{"compound": "cerium yttrium oxide Ce4Y2O11", "space_group": "P-4m2, tetragonal", "method": "r2SCAN meta-GGA", "valence-band hole effective mass within the ab plane [m_0]": 3.6, "hole effective mass along the c axis [m_0]": 1.5}
{"compound": "SrAu2GeS4", "space_group": "I222", "method": "r2SCAN+rVV10", "hole effective mass along the c axis [m_0]": 0.33, "hole effective mass along b [m_0]": 0.49, "hole eff. mass (a direction) [m_0]": 1.6}
{"compound": "cerium chromium nitride Ce3CrN6", "space_group": "Cmc21, orthorhombic", "method": "r2SCAN meta-GGA", "hole effective mass along the c axis [m_0]": 1.2, "hole effective mass along b [m_0]": 5.4, "hole eff. mass (a direction) [m_0]": 9.0}
{"compound": "LiSb3O4Br2", "space_group": "Amm2, orthorhombic", "method": "r2SCAN meta-GGA", "hole effective mass along b [m_0]": 0.64, "hole eff. mass (a direction) [m_0]": 1.0, "hole effective mass along the c axis [m_0]": 3.0}